First-principles data

1. orthorhombic Sc<sub>2</sub>Ni<sub>3</sub> in Immm, orthorhombic: r²SCAN field gradient Vzz (Sc) -2.40 ×10²¹ V/m², field gradient's asymmetry (Sc) 0.36, quadrupole coupling size (Sc) 12.8 MHz, highest NQR line (Sc) 2.70 MHz
2. triclinic Li<sub>3</sub>FeV(PO<sub>4</sub>)<sub>2</sub>(OH)<sub>2</sub> in P1, triclinic: r2SCAN+U field gradient Vzz (Fe) 19.1 ×10²¹ V/m², field gradient's asymmetry (Fe) 0.19, field gradient Vzz (V) -7.74 ×10²¹ V/m², field gradient's asymmetry (V) 0.66, quadrupole coupling size (V) 9.73 MHz, highest NQR line (V) 1.99 MHz